Computed values

When the reaction O-GaEt2* + H2O2 → O-GaEt(OOH)* + C2H6 (co-reactant's ligand exchange; following O-H* + GaEt3 → O-GaEt2* + C2H6; the grafted Ga is bonded to one O and one OH of the surface) on SiO2(101) (α-cristobalite, 4.9 single silanols/nm²) (in-plane supercell area of 1.63 nm²) is calculated with r2SCAN+rVV10, the lower bound on the transition state's imaginary frequency is 1180 cm-1.
When the recoil ejection of HfF from the surface of fluorinated monoclinic HfO2(001), with 7.6 bridging F per nm², then modified (added HF: 0.9 per nm²) (HfF launched outward along the surface normal with 14.12 eV, all its atoms at one velocity, 4 Hf-O and 2 Hf-F surface bonds, Hf 1.74 Å below the highest atom, 1.06 nm² cell at 0 K, single run, the outgoing fragment being the kicked atoms with any ligands still hanging on, minus any that broke away) is calculated with r2SCAN molecular dynamics (remark: may be off, as the trajectory didn't conserve energy well), the rise of the departing fragment (at 14.8 fs) is 0.54 Å, the rise of the departing fragment (at 29.8 fs) is 1.04 Å, the rise of the departing fragment (at 46.3 fs) is 1.54 Å, the rise of the departing fragment (at 64.3 fs) is 2.01 Å, the rise of the departing fragment (at 88.3 fs) is 2.52 Å and the rise of the departing fragment (at 119.8 fs) is 3.02 Å.
We ran HSE06 ΔSCF on r2SCAN+rVV10 geometries on an Al atom (bonded to 3 C, and to F of the surface) of intact adsorbed AlMe3 on AlN(0001), with three F for every four top Al atoms (coverage 1.00 per nm²) (remark: its lab check passed, but had no case like this; the slab has an unscreened polarization field; the slab's own field lowers the top's lines by roughly 0.55 eV against the substrate's; its calibration, in a metal, may not carry over; a bond of the surface opens) and found that its core-level Al 2p3/2 binding energy (from the vacuum level of the adsorbate-free surface, calibrated to one measured line) is 80.82 eV.
When a single W adatom on two layers of pseudomorphic Pt on Ru(0001) is calculated with DFT-PBEsol (remark: the same calculation in r2SCAN+rVV10 missed its lab check on metal adatoms; the adatom is metastable, as it's lower once it enters or rearranges the surface; the added element's arrangement is assumed), the adsorption energy from the free atom (negative if bound) is -6.460 eV.
We ran HSE06 on r2SCAN geometries on an H atom (neighbours In at 1.80 Å (which has 4 O); nearest O at 2.64 and 2.75 Å) at an O vacancy with one H 2.6 Å away (charge -1; as H on metal; the missing O was bonded to 2 In and 1 Ga; the metals nearest to the vacant site are Ga at 1.6 Å, In at 1.9 Å, In at 2.0 Å, Ga at 3.6 Å and In at 3.7 Å) in non-crystalline In-Ga oxide of metal composition In:Ga = 1:1 (remark: such values missed their lab check, which had only other elements; a learned potential made the glass; metals trap two of the electrons, and in HSE06 such forms are almost never as stable as charge +1) and found that its quadrupole coupling C_Q of ²H is 0.048 MHz and its field-gradient asymmetry η is 0.01.
We ran RPBE//rev-vdW-DF2 on MoCp(CO)2(NO) adsorbed on Mo(321) precovered with 10.8 H per nm² (1.67 nm² cell) (remark: the same calculation in rev-vdW-DF2 missed its lab check on clean surfaces; an adsorbed state may be short-lived; it may split as it lands) and found that its change in adsorption energy from the clean surface (positive if weaker) is 1.87 eV.
We ran DFT-HSE06 on a defect pair of a B dopant on a Mg site and a Ti dopant on a Mg site in MgO (charge +1, spin 1, about C1 symmetry, nucleus: Ti with 6 O at 2.08 to 2.25 Å, part of the defect and with the most spin) (remark: transition-metal guests' couplings missed their lab check; much of the isotropic part may be the PAW potential's error; the orbital term is left out, and may be large) and found that its isotropic ⁴⁷Ti hyperfine coupling a is 37.5 MHz.
When a defect pair of a La dopant on a Hf site and an Y dopant on a Hf site in hafnon (HfO4Si) (charge 0, spin 1, about C1 symmetry, nucleus: O with 1 Si at 1.65 Å and 1 Hf at 2.09 Å, with the most spin) is calculated with DFT-HSE06 (remark: the defect's images may have set the spin's place), the net p spin on the atom (in its PAW sphere) is 0.481 electrons.